A N_i⁰ center in ordered CaMg1.5Zn0.5 (space group P63/mmc) (36-atom cell) was studied in r²SCAN, where its greatest distance moved by any host atom equals 0.133 Å.
Within MS1, SrZnO2 (space group Cmcm) is found to have a ΔE_f of -2.14 eV atom⁻¹.
A Ge_P center (site 2 of 4) in Ga6AlP4As3 (space group Imm2) (1 in 8) was studied in PBEsol, where its calculated largest E_g near the Fermi energy equals 0.907 eV and its calculated HOMO-LUMO energy gap ΔE_HL equals 0.000 eV.
LaPtNi3Pd (space group Imma) was studied in r2SCAN+rVV10, where its average DOS within approximately ±0.4 eV of the Fermi level equals 0.961 states/eV per atom.